Si–Ge bond cleavage in SiF3-Ge(SiH3)3 (a cluster model of SiGe) by HF in aqueous solution (3 further explicit waters, etchant at 1 mol/L, associative path) was studied in r2SCAN-D4/SMD//B3LYP-D4 (remark: this method missed its lab check; the change with temperature is unreliable; B3LYP-D4 and ωB97M-V disagree, so the saddle may be misplaced; ωB97M-V's barriers for Ge and SiGe are far above those from measured etch rates), where its log10 of the per-bond transition state theory rate in s⁻¹ at 80 °C in 1 M etchant equals 3.4.

HCOOH* dissociation to COOH* + H* on CO/Ru(10-15) with 8.9 CO species/nm² (1.35 nm² cell) was studied in harmonic transition-state theory on optB88-vdW//rev-vdW-DF2 (remark: the same calculation in rev-vdW-DF2 missed its lab check on clean surfaces' barriers; the layer rearranges into a higher form than its reference, and a lower one may exist; the barrier may be too high, as the path starts above the reactants' lowest state; the search may have missed a lower arrangement of the layer), where its log10(k_1/s⁻¹), forward step, T = 200 °C equals 7.6, its log10(k_1/s⁻¹), forward step, T = 300 °C equals 8.5, its log10(k_1/s⁻¹), forward step, T = 400 °C equals 9.1 and its log10(k_rev/s⁻¹) at 300 °C, per site at unit coverages equals 7.2.

Within transition-state theory on r2SCAN+rVV10, the reaction O-H* + SiMe2Cl2 → O-SiMe2Cl* + HCl (first ligand exchange) on α-cristobalite SiO2(101) with 4.9 single silanols per nm² (1.63 nm² cell) (remark: this method missed its lab check on barriers) is found to have a log10(k_f/s⁻¹) at 300 °C starting from the adsorbed pre-reaction complex of 4.4 and a log10(k_f/s⁻¹) at 400 °C starting from the adsorbed pre-reaction complex of 5.6.

Within transition-state theory on rev-vdW-DF2 with r2SCAN+rVV10's prefactor, a single C adatom on bare ZrN(100) (remark: the same calculation in r2SCAN+rVV10 missed its lab check on barriers; the program warned about an electronic state) is found to have an adatom hop rate per path along the easy diffusion direction at 25 °C of 1.9e-20 s⁻¹, an adatom hop rate per path along the easy diffusion direction at 100 °C of 6.6e-14 s⁻¹, an adatom hop rate per path along the easy diffusion direction at 250 °C of 1.9e-06 s⁻¹ and an adatom hop rate per path along the easy diffusion direction at 400 °C of 0.027 s⁻¹.

A pair made of a Ga substitutional on Mg and a Sc substitutional on Mg in Mg1 O1 (charge -1, spin 1/2, about C2v symmetry, nucleus: O with 5 Mg at 2.07 to 2.12 Å and 1 Sc at 2.32 Å, 2.32 Å from the atom with the most spin, mean of 2 alike) was studied in r2SCAN on HSE06 geometries, where its ¹⁷O NQCC equals 0.36 MHz and its atomic spin population (Voronoi partitioning) equals 0.009 electrons.

An O atom (bonded to 1 H at 0.98 Å, 1 Ga at 1.87 Å, 1 Zn at 2.22 Å and 1 In at 2.30 Å; bonded to the added H; 2.3 Å into the amorphous InGaZn4O7 from the interface) at a Zn vacancy with added H (charge +2; spin moment 1 μB; 2.5 Å into the amorphous InGaZn4O7 from the interface) in a stack of amorphous HfO2 on an amorphous InGaZn4O7 substrate was studied in hybrid DFT (HSE06) (remark: one small model of the interface; includes a wider rearrangement of the stack; atoms move off their sites; the passivant doesn't stay bonded at the defect), where its O IAO charge (ground state) equals -0.81 e.

Within PBEsol on HSE06 geometries, Be on Ga's site next to Cl on O's site in β-Ga2O3 (C2/m) (charge +1, spin 1/2, on the Ga site with 4 O at a mean 1.84 Å and the O site with 3 Ga at a mean 1.91 Å, about C1 symmetry) is found to have a total spin population on the Be atoms of 0.00 electrons, a total spin population on the Cl atoms of 0.04 electrons, a total spin population on the Ga atoms of -0.02 electrons and a total spin population on the O atoms of 0.98 electrons.

gaseous Pt(CO)3(NMe3)⁻ (doublet, in loosely held pieces, anion of: tricarbonyl(trimethylamine)platinum) was studied in ωB97X-D3(BJ), where its Hirshfeld charge of the platinum atom equals -0.01 e and its net Hirshfeld spin population at the Pt site equals 0.17.